| compound | symmetry | functional | density ρ [g cm⁻³] | signed distance to the hull of all other phases (positive above) [meV atom⁻¹] | cohesion energy [eV/atom] | density of states at the Fermi energy [per eV per atom] | experiment |
|---|---|---|---|---|---|---|---|
| intermetallic La4Ni3IrAl4 | Pm | r²SCAN+rVV10 | 7.13 | 26 | 5.11 | 0.34 | - |
| Ag2Al | Cmcm | r2SCAN meta-GGA | 8.18 | 8 | 3.16 | 0.26 | Ag2Al (Mg type (hP2), P63/mmc): density 8.12 g/cm³ |